{"formula": "MnW2Ti", "sg": "P4/nmm, No. 129", "case": "(001) biaxial strain, ε = +1.2%", "xc": "r²SCAN", "calculated band gap [eV]": 0.00}
{"formula": "TaTi5", "sg": "P-62m, No. 189", "case": "uniaxial strain ∥ [0001]: +1.2%", "xc": "mTASK", "calculated band gap [eV]": 0.00}